Calculated properties

Formula  Symmetry  Case  Theory  Remark  Result
Zn2Al3  P-3m1  (0001) surface, 11.5 Å film  HSE06  -  DOS within ~0.2 eV of E_F 0.369 states/eV per atom
TiSi2  C2/c  Ta substituting for Ti, 1 in 10  r2SCAN+SOC  doubtful: it includes the strain energy of another functional's geometry  energy of substitution 0.75 eV
SrIn5  P6/mmm  -  PET-MAD-S 1.6 (machine-learned potential)  -  formation enthalpy -0.31 eV/atom
Sr6AlSb2  P-62m  (10-10) face, t_film = 7.5 Å  PBEsol  -  average nearest-neighbor distance 3.253 angstrom; z_max − z_min of the slab's atomic positions 6.169 angstrom; shortest interatomic distance 3.212 angstrom
tetragonal U3Si  -  (101) face, t_film = 4.8 Å  MACE-MPA-0 (machine-learned potential)  -  E_surf 1.51 J/m²
MnNiSeS3  Cm  -  rev-vdW-DF2  -  average distance from S to its 3 nearest neighbors 2.288 angstrom; average distance from Se to its 3 nearest neighbors 2.432 angstrom
ZrPtGe  Pnma  -  LDA  -  DOS within ~0.4 eV of E_F 0.301 states/eV per atom
BaSi2  P6/mmm  K_Ba, sublattice concentration 1/12  PBEsol  -  DOS within ~0.4 eV of E_F 0.538 states/eV per atom
LiTaO3  Cmcm  F_O (next to 2 Li and 1 Ta), sublattice concentration 1/18  SevenNet-l3i5 (machine-learned potential)  -  energy of substitution -0.23 eV
MgRuCo2C  P4/mmm  -  HSE06  -  DOS within ~0.4 eV of E_F 0.218 states/eV per atom; spin polarization near the Fermi level 6.35 %; maximum site-projected spin moment 1.593 μB
ordered In0.75Ga0.25Te0.5Se0.5  P3m1  Ga_Te⁰ (site 2 of 4), 48-atom cell, chemical potentials of the pure elements  rVV10  -  ΔE_f 1.69 eV
TiMnS4  P2/m  sheet, 1 layer  PBEsol+DMFT  -  largest long-lived d-shell local moment in the paramagnetic state 2.936 μB; maximum short-time (τ = 0) d-shell moment 3.202 μB